| Formula | Symmetry | System | Functional | Voronoi atomic spin population ρ [electrons] | d-projected spin magnetization within the atom's PAW sphere [electrons] |
|---|---|---|---|---|---|
| monoclinic HfO2 | P21/c | S on O's site next to W on Hf's site, charge 0, spin 1, on the O site with 3 Hf at a mean 2.08 Å, about C1 symmetry, nucleus: Hf with 7 O at 2.04 to 2.25 Å, 3.34 Å from the atom with the most spin | HSE | 0.005 | 0.004 |